Simulation summary

Ga on As's site near the interface of pseudomorphic Al0.25Ga0.75As on GaAs(001) (4.9 Å into the Al0.25Ga0.75As from interface 1, at a site bonded to 1 Al + 3 Ga) was studied in HSE06 (remark: one site in one model; this method missed its lab check), where its (+1/0) charge transition level above the VBM of GaAs equals 0.00 eV, its E_CBM(GaAs) − ε(+1/0) equals 1.24 eV, its (+1/0) charge transition level above the VBM of Al₀.₂₅Ga₀.₇₅As equals 0.14 eV, its E_CBM(Al₀.₂₅Ga₀.₇₅As) − ε(+1/0) equals 1.43 eV, its (0/-1) charge transition level above the VBM of GaAs equals 0.38 eV and its E_CBM(GaAs) − ε(0/-1) equals 0.86 eV.